Computed values

When a N substitutional on O (N_O) (next to 1 Nb and 1 V) in orthorhombic NbVO4 (space group Imm2, orthorhombic) (12.5% N doping) is calculated with PBEsol, the lattice constant a is 3.848 Å, the lattice constant b is 6.001 Å, the lattice constant c is 8.963 Å, the mean distance from the doped site to its 2 nearest neighbours is 1.796 Å and the change in volume per atom is -1.653 %.

When a vanadium substitutional on Mo in double perovskite MoZnSr2O6 (space group I4/m, tetragonal) (substitution level 1/4) is calculated with r2SCAN, the lattice constant a is 5.544 Å, the lattice constant c is 7.950 Å, the mean distance from the doped site to its 6 nearest neighbours is 1.881 Å and the change in volume per atom is -1.502 %.

We ran PBE on γ-LiFeO2 (space group I41/amd) (remark: not the ground state) and found that its lattice constant a is 4.041 Å, its lattice constant c is 8.362 Å, its density is 4.611 g/cm³, its mean distance to the nearest neighbour is 2.005 Å and its shortest distance between two atoms is 1.999 Å. Experiment gives LiFeO2 (I41/amd) a = 4.057 Å (LiFeO2 type). Experiment gives LiFeO2 (cubic, Fm-3m) a density of 4.368 g/cm³ (single crystal).

When VNbSe4 (space group P-6m2) is calculated with PBE+D3(BJ), the lattice constant a is 3.372 Å and the lattice constant c is 12.00 Å.

When a S substitutional on N (S_N) (site 5 of 8) in monoclinic GeSi2N4 (space group Pm, monoclinic) (substitution level 1/16) is calculated with PBE, the lattice constant a is 7.711 Å, the lattice constant b is 2.982 Å, the lattice constant c is 7.903 Å, the mean distance from the doped site to its 3 nearest neighbours is 2.297 Å and the change in volume per atom is 1.491 %.

We ran r2SCAN on a Zn substitutional on Al (Zn_Al) in cubic ordered NiGa0.5Al0.5 (space group Fm-3m, cubic) (substitution level 1/8) and found that its lattice constant a is 5.736 Å, its mean distance from the doped site to its 8 nearest neighbours is 2.506 Å and its change in volume per atom is 0.009 %.

When a Ta substitutional on Hf (Ta_Hf) (site 1 of 2) in trigonal ordered Hf0.5Zr0.5N (space group P-3m1, trigonal) (11.1% Ta doping) is calculated with PBEsol, the lattice constant a is 3.192 Å, the lattice constant c is 15.65 Å, the mean distance from the doped site to its 6 nearest neighbours is 2.245 Å and the change in volume per atom is -0.464 %.

When Mg4ZnCdO6 (space group Pm) is calculated with r2SCAN, the lattice constant a is 5.290 Å, the lattice constant b is 3.042 Å and the lattice constant c is 7.486 Å.

We ran PBEsol on orthorhombic Al3PSb2 (space group Imm2, orthorhombic) and found that its lattice constant a is 4.194 Å, its lattice constant b is 12.58 Å, its lattice constant c is 5.916 Å, its density is 3.783 g/cm³, its mean distance to the nearest neighbour is 2.475 Å and its shortest distance between two atoms is 2.375 Å.

When a Sb substitutional on Si (Sb_Si) in hexagonal Ru3LaSi2 (space group P6/mmm, hexagonal) (16.7% Sb doping) is calculated with PBEsol, the lattice constant a is 5.752 Å, the lattice constant c is 3.526 Å, the mean distance from the doped site to its 6 nearest neighbours is 2.627 Å and the change in volume per atom is 3.213 %.

When a C substitutional on B (C_B) in orthorhombic CoFeB (space group Fmmm, orthorhombic) (8.33% C doping) is calculated with PBE, the lattice constant a is 4.205 Å, the lattice constant b is 7.015 Å, the lattice constant c is 7.182 Å, the mean distance from the doped site to its 10 nearest neighbours is 2.138 Å and the change in volume per atom is -0.086 %.

When Ga substituting for Ge (site 2 of 2) in 4H-Ge (space group P63/mmc) (under -3% of biaxial strain in the (0001) plane, 12.5% Ga) is calculated with PBE, the lattice constant a is 3.951 Å, the lattice constant c is 13.65 Å, the mean distance from the doped site to its 4 nearest neighbours is 2.484 Å and the change in volume per atom is 1.209 %.

We ran PBEsol on orthorhombic ordered In0.4Al0.6P (space group Imm2, orthorhombic) and found that its lattice constant a is 3.977 Å, its lattice constant b is 19.92 Å, its lattice constant c is 5.620 Å, its density is 3.471 g/cm³, its mean distance to the nearest neighbour is 2.395 Å and its shortest distance between two atoms is 2.355 Å.

We ran PBE on trigonal WHfC (space group P3m1, trigonal) and found that its lattice constant a is 3.122 Å, its lattice constant c is 5.030 Å, its density is 14.65 g/cm³, its mean distance to the nearest neighbour is 2.191 Å and its shortest distance between two atoms is 2.159 Å.

We ran PBEsol on a Cd substitutional on Li (Cd_Li) in rock salt LiF (substitution level 1/16) and found that its lattice constant a is 4.145 Å, its mean distance from the doped site to its 6 nearest neighbours is 2.327 Å and its change in volume per atom is 11.12 %.

We ran PBE on tetragonal ordered HfGe0.5Si0.5O4 (space group I-4, tetragonal) and found that its lattice constant a is 4.830 Å, its lattice constant c is 10.61 Å, its density is 7.861 g/cm³, its mean distance to the nearest neighbour is 1.799 Å and its mean distance from Hf to its 8 nearest neighbours is 2.214 Å.